Q: What does r2SCAN give for La$_3$Bi$_5$O$_{12}$ in I-43m, No. 217?
A: The phonon free energy at 50 K is 49 meV atom⁻¹, the phonon free energy at 100 K is 46 meV atom⁻¹, the phonon free energy at 200 K is 30 meV atom⁻¹, the phonon free energy at 298 K is 6 meV atom⁻¹, the phonon free energy at 600 K is -107 meV atom⁻¹ and the phonon free energy at 1000 K is -314 meV atom⁻¹.

Task: estimate the r2SCAN result for AgGaSeS in Cc.
Answer: phonon free energy at 50 K 29 meV atom⁻¹, phonon free energy at 100 K 24 meV atom⁻¹, phonon free energy at 200 K 0.0 meV atom⁻¹, phonon free energy at 298 K -34 meV atom⁻¹, phonon free energy at 600 K -181 meV atom⁻¹ and phonon free energy at 1000 K -435 meV atom⁻¹

Task: estimate the r2SCAN result for LaScGe$_2$O$_7$ in C2, No. 5.
Answer: phonon free energy at 50 K 70 meV atom⁻¹, phonon free energy at 100 K 68 meV atom⁻¹, phonon free energy at 200 K 59 meV atom⁻¹, phonon free energy at 298 K 42 meV atom⁻¹, phonon free energy at 600 K -44 meV atom⁻¹ and phonon free energy at 1000 K -214 meV atom⁻¹

Q: What does r2SCAN+rVV10 give for AuBrF$_6$ in P2$_1$, No. 4?
A: The phonon free energy at 50 K is 49 meV atom⁻¹, the phonon free energy at 100 K is 45 meV atom⁻¹, the phonon free energy at 200 K is 27 meV atom⁻¹, the phonon free energy at 298 K is 1 meV atom⁻¹, the phonon free energy at 600 K is -118 meV atom⁻¹ and the phonon free energy at 1000 K is -333 meV atom⁻¹.

Q: What does r2SCAN give for Na2Pd3O4 in Immm?
A: The phonon free energy at 50 K is 58 meV atom⁻¹, the phonon free energy at 100 K is 57 meV atom⁻¹, the phonon free energy at 200 K is 47 meV atom⁻¹, the phonon free energy at 298 K is 29 meV atom⁻¹, the phonon free energy at 600 K is -64 meV atom⁻¹ and the phonon free energy at 1000 K is -244 meV atom⁻¹.

Task: estimate the r2SCAN result for InAlO$_3$ in R-3, No. 148.
Answer: phonon free energy at 50 K 75 meV atom⁻¹, phonon free energy at 100 K 74 meV atom⁻¹, phonon free energy at 200 K 68 meV atom⁻¹, phonon free energy at 298 K 55 meV atom⁻¹, phonon free energy at 600 K -19 meV atom⁻¹ and phonon free energy at 1000 K -171 meV atom⁻¹

Q: What does r2SCAN give for KYP$_2$O$_7$ in P2$_1$/c, No. 14?
A: The phonon free energy at 50 K is 86 meV atom⁻¹, the phonon free energy at 100 K is 83 meV atom⁻¹, the phonon free energy at 200 K is 72 meV atom⁻¹, the phonon free energy at 298 K is 55 meV atom⁻¹, the phonon free energy at 600 K is -31 meV atom⁻¹ and the phonon free energy at 1000 K is -197 meV atom⁻¹.

Q: What does r2SCAN+rVV10 give for Cd$_3$ZnTe$_4$ in I-42m, No. 121?
A: The phonon free energy at 50 K is 18 meV atom⁻¹, the phonon free energy at 100 K is 10 meV atom⁻¹, the phonon free energy at 200 K is -20 meV atom⁻¹, the phonon free energy at 298 K is -62 meV atom⁻¹, the phonon free energy at 600 K is -236 meV atom⁻¹ and the phonon free energy at 1000 K is -525 meV atom⁻¹.

Q: What does r2SCAN give for Ca$_2$Hf$_3$S$_8$ in C2/m, No. 12?
A: The phonon free energy at 50 K is 37 meV atom⁻¹, the phonon free energy at 100 K is 33 meV atom⁻¹, the phonon free energy at 200 K is 17 meV atom⁻¹, the phonon free energy at 298 K is -10 meV atom⁻¹, the phonon free energy at 600 K is -134 meV atom⁻¹ and the phonon free energy at 1000 K is -358 meV atom⁻¹.

Task: estimate the r2SCAN result for Al(TeO$_3$)F in P2$_1$/c, No. 14.
Answer: phonon free energy at 50 K 73 meV atom⁻¹, phonon free energy at 100 K 72 meV atom⁻¹, phonon free energy at 200 K 64 meV atom⁻¹, phonon free energy at 298 K 50 meV atom⁻¹, phonon free energy at 600 K -29 meV atom⁻¹ and phonon free energy at 1000 K -188 meV atom⁻¹

Task: estimate the r2SCAN result for K$_2$PdH$_4$ in I4/mmm, No. 139.
Answer: phonon free energy at 50 K 115 meV atom⁻¹, phonon free energy at 100 K 112 meV atom⁻¹, phonon free energy at 200 K 99 meV atom⁻¹, phonon free energy at 298 K 79 meV atom⁻¹, phonon free energy at 600 K -9 meV atom⁻¹ and phonon free energy at 1000 K -174 meV atom⁻¹

Q: What does r2SCAN give for YZn$_{12}$ in I4/mmm, No. 139?
A: The phonon free energy at 50 K is 25 meV atom⁻¹, the phonon free energy at 100 K is 20 meV atom⁻¹, the phonon free energy at 200 K is -3 meV atom⁻¹, the phonon free energy at 298 K is -37 meV atom⁻¹, the phonon free energy at 600 K is -185 meV atom⁻¹ and the phonon free energy at 1000 K is -441 meV atom⁻¹.

Task: estimate the r2SCAN result for Ba$_2$AlRuO$_6$ in Fm-3m, No. 225.
Answer: phonon free energy at 50 K 60 meV atom⁻¹, phonon free energy at 100 K 59 meV atom⁻¹, phonon free energy at 200 K 50 meV atom⁻¹, phonon free energy at 298 K 34 meV atom⁻¹, phonon free energy at 600 K -55 meV atom⁻¹ and phonon free energy at 1000 K -229 meV atom⁻¹

Task: estimate the r2SCAN result for HfTi$_2$N in Cmmm, No. 65.
Answer: phonon free energy at 50 K 55 meV atom⁻¹, phonon free energy at 100 K 53 meV atom⁻¹, phonon free energy at 200 K 42 meV atom⁻¹, phonon free energy at 298 K 23 meV atom⁻¹, phonon free energy at 600 K -75 meV atom⁻¹ and phonon free energy at 1000 K -262 meV atom⁻¹

Q: What does r2SCAN give for Ba$_2$ZnO$_3$ in C2/c, No. 15?
A: The phonon free energy at 50 K is 41 meV atom⁻¹, the phonon free energy at 100 K is 38 meV atom⁻¹, the phonon free energy at 200 K is 21 meV atom⁻¹, the phonon free energy at 298 K is -5 meV atom⁻¹, the phonon free energy at 600 K is -127 meV atom⁻¹ and the phonon free energy at 1000 K is -346 meV atom⁻¹.

Q: What does r2SCAN give for CuMnGaSe$_3$ in Cm, No. 8?
A: The phonon free energy at 50 K is 27 meV atom⁻¹, the phonon free energy at 100 K is 22 meV atom⁻¹, the phonon free energy at 200 K is 0.0 meV atom⁻¹, the phonon free energy at 298 K is -33 meV atom⁻¹, the phonon free energy at 600 K is -179 meV atom⁻¹ and the phonon free energy at 1000 K is -431 meV atom⁻¹.